Br8 I6 Zr7 (R3), temperature: 900, bands: hse06, doping: 19 by Boltzmann transport with scattering in proportion to the density of states (r²SCAN's bands fitted to HSE06's, with spin-orbit coupling) -> Seebeck coefficient with 10¹⁹ electrons per cm³ at 900 K, with scattering in proportion to the density of states -463 μV/K, Seebeck coefficient with 10¹⁹ holes per cm³ at 900 K, with scattering in proportion to the density of states 399 μV/K
MgZn3Te4 (I-42m), temperature: 900, bands: hse06, doping: 19 by Boltzmann transport with scattering in proportion to the density of states (r²SCAN's bands fitted to HSE06's, with spin-orbit coupling) -> Seebeck coefficient with 10¹⁹ electrons per cm³ at 900 K, with scattering in proportion to the density of states -146 μV/K, Seebeck coefficient with 10¹⁹ holes per cm³ at 900 K, with scattering in proportion to the density of states 368 μV/K
Na6LaSb3 (R-3m), temperature: 900, bands: hse06, doping: 19 by Boltzmann transport with scattering in proportion to the density of states (r²SCAN's bands fitted to HSE06's, with spin-orbit coupling) -> Seebeck coefficient with 10¹⁹ electrons per cm³ at 900 K, with scattering in proportion to the density of states -441 μV/K, Seebeck coefficient with 10¹⁹ holes per cm³ at 900 K, with scattering in proportion to the density of states 402 μV/K
Br1 I1 Zr1 (Cm), temperature: 900, bands: hse06, doping: 19 by Boltzmann transport with scattering in proportion to the density of states (r²SCAN's bands fitted to HSE06's, with spin-orbit coupling) -> Seebeck coefficient with 10¹⁹ electrons per cm³ at 900 K, with scattering in proportion to the density of states -453 μV/K, Seebeck coefficient with 10¹⁹ holes per cm³ at 900 K, with scattering in proportion to the density of states 390 μV/K
Bi1 In1 Ni2 Zr2 (I4̄2d), temperature: 900, bands: hse06, doping: 19 by Boltzmann transport with scattering in proportion to the density of states (r²SCAN's bands fitted to HSE06's, with spin-orbit coupling) -> Seebeck coefficient with 10¹⁹ electrons per cm³ at 900 K, with scattering in proportion to the density of states -304 μV/K, Seebeck coefficient with 10¹⁹ holes per cm³ at 900 K, with scattering in proportion to the density of states -200 μV/K
Cs1 I1 La2 Te4 Zn1 (I4/mcm), temperature: 900, bands: hse06, doping: 19 by Boltzmann transport with scattering in proportion to the density of states (r²SCAN's bands fitted to HSE06's, with spin-orbit coupling) -> Seebeck coefficient with 10¹⁹ electrons per cm³ at 900 K, with scattering in proportion to the density of states -272 μV/K, Seebeck coefficient with 10¹⁹ holes per cm³ at 900 K, with scattering in proportion to the density of states 373 μV/K
Sc1 Si1 Te3 (R3̄), temperature: 900, bands: hse06, doping: 19 by Boltzmann transport with scattering in proportion to the density of states (r²SCAN's bands fitted to HSE06's, with spin-orbit coupling) -> Seebeck coefficient with 10¹⁹ electrons per cm³ at 900 K, with scattering in proportion to the density of states -473 μV/K, Seebeck coefficient with 10¹⁹ holes per cm³ at 900 K, with scattering in proportion to the density of states 349 μV/K
NaZn2AlTe4 (I-42m), temperature: 900, bands: hse06, doping: 19 by Boltzmann transport with scattering in proportion to the density of states (r²SCAN's bands fitted to HSE06's, with spin-orbit coupling) -> Seebeck coefficient with 10¹⁹ electrons per cm³ at 900 K, with scattering in proportion to the density of states -157 μV/K, Seebeck coefficient with 10¹⁹ holes per cm³ at 900 K, with scattering in proportion to the density of states 374 μV/K
Al2 Ba3 Sb4 (Pnma), temperature: 900, doping: 19 by scattering in proportion to the density of states in r²SCAN with spin-orbit coupling -> Seebeck coefficient with 10¹⁹ electrons per cm³ at 900 K, with scattering in proportion to the density of states -411 μV/K, Seebeck coefficient with 10¹⁹ holes per cm³ at 900 K, with scattering in proportion to the density of states 287 μV/K
Pb1 Se4 Sn3 (P2₁/m), temperature: 900, bands: hse06, doping: 19 by Boltzmann transport with scattering in proportion to the density of states (r²SCAN's bands fitted to HSE06's, with spin-orbit coupling) -> Seebeck coefficient with 10¹⁹ electrons per cm³ at 900 K, with scattering in proportion to the density of states -326 μV/K, Seebeck coefficient with 10¹⁹ holes per cm³ at 900 K, with scattering in proportion to the density of states 374 μV/K